First-principles data

## cubic Cl6 Rb2 S1 (Fm$\bar{3}$m, cubic), -0.5% [111] uniaxial strain
r2SCAN meta-GGA results
wavenumber of the lowest-lying optical phonon at the Brillouin zone centre (negative if imaginary): 52.88 cm^-1
average high-frequency dielectric constant: 3.463
static refractive index n(0) averaged over directions: 1.861
extraordinary minus ordinary refractive index: 0.005

## rhombohedral Lu1 Na1 Po2 (R$\bar{3}$m, rhombohedral), +0.8% [11$\bar{2}$0] uniaxial strain
r2SCAN meta-GGA results
wavenumber of the lowest-lying optical phonon at the Brillouin zone centre (negative if imaginary): 68.99 cm^-1
average high-frequency dielectric constant: 7.712
static refractive index n(0) averaged over directions: 2.777